PtRbO$_{6}$Br [P312]
functional: r²SCAN
electron effective mass m*: 1.96 m₀

zirconium disilicide [Cmcm], +3% uniaxial strain along [100]
functional: HSE
density of states within about 0.2 eV of the Fermi energy: 0.256 states/eV per atom
energy relative to the unstrained structure: 9.312 meV atom⁻¹
uniaxial stress (+ tensile, − compressive): 5.654 GPa

Ag$_{2}$RbFrTe$_{2}$ [P-3m1]
functional: r²SCAN+SOC
formation enthalpy: -0.8 eV per atom

CuPSe [Pnma], on the lattice of CuPS
functional: OFR2
density of states within about 0.4 eV of the Fermi energy: 0.181 states/eV per atom

ZnCd$_{6}$S$_{7}$ [R3m]
functional: HSE
calculated direct band gap: 2.163 eV

ZnCdMg$_{2}$S$_{4}$ [I-42m]
functional: PET-OMAD-S (machine-learned potential)
volume: 22 Å^3/atom

BaCu2As2 [P4/mmm]
functional: HSE
lowest Γ-point phonon frequency excluding acoustic modes (imaginary reported as negative): 84.32 1/cm

Rh$_{6}$MoSi [P4/mmm]
functional: DFT-LDA
density of states within about 0.2 eV of the Fermi energy: 0.651 states/eV per atom